Crystal, Symmetry, Case, Method, Result, experimental value
RbIn(CO₃)(OH)₂, Cmcm, -, r2SCAN+rVV10, crystallographic density D_x 3.85 g/cm³; energy above the convex hull of competing phases 7 meV atom⁻¹; E_coh per atom 4.65 eV per atom, -
MnRhPdGa, I-4m2, -, DFT (r2SCAN), E_form -0.65 eV per atom, -
Mn₂Pd₅Sn, Pbam, -, DFT (r2SCAN), magnetic moment 0.00 μB/atom, -
antiperovskite Ti₃TlC, -, -, DFT (r2SCAN), theoretical E_gap 0.00 eV, -
HgCd₇Te₈, F-43m, -, r2SCAN+rVV10, crystallographic density D_x 6.01 g/cm³; energy above the convex hull of competing phases 2 meV atom⁻¹; E_coh per atom 2.33 eV per atom, -
Ba₂PdGe₂Si, Pmm2, -, r2SCAN+rVV10, G-modulus 34 GPa; modulus of elasticity in tension 85 GPa, -
Si₁₂C₁₁ (100), C222, -, DFT (r2SCAN), surface formation energy 2.22 J/m², -
CuAl₂VN₄, I-42m, -, DFT (r2SCAN), magnetic moment 0.00 μB/atom, -
CdPd7BrF15, P1, (001) surface, DFT (r2SCAN), surface formation energy 0.58 J/m², -
Ag3PaO4, C2/m, -, DFT (r2SCAN), magnetic moment 0.00 μB/atom, -
infinite-layer CaCuO₂, -, -, hybrid DFT (HSE06), largest local moment 0.65 μB; J_s 0.00 T, ordered moment 0.51 μB (for Cu)
AcRh, P6₃/mmc, -, DFT (PBEsol), crystallographic density D_x 10.49 g/cm³; energy above the convex hull of competing phases -69 meV atom⁻¹; DOS at the Fermi level 0.26 per eV per atom, -
BaPb₇Zr₇TcO₂₄, R3, -, DFT (r2SCAN), crystallographic density D_x 7.88 g/cm³; energy above the convex hull of competing phases 35 meV atom⁻¹; E_coh per atom 6.05 eV per atom, -
K₆Si₂H₅S₄F, C2, -, DFT (r2SCAN), separation between the STH level and the top of the valence band 1.80 eV; hole self-trapping energy 0.83 eV, -
scheelite lanthanum niobate, -, O vacancy (VO), "r2SCAN, against HSE06's band edges", "oxygen-vacancy donor ionization energy (E_C − E_D) 1.76 eV; acceptor level above the VBM 4.96 eV; ionization energy of the deepest defect level, measured from the nearer band edge 2.55 eV", -
Mg3Zn7F20, P2/m, -, DFT (r2SCAN), incompressibility 112 GPa, -